r2SCAN predicts that Ac₂Po₃S₂ in #63 has a ΔHf of -1.59 eV atom⁻¹.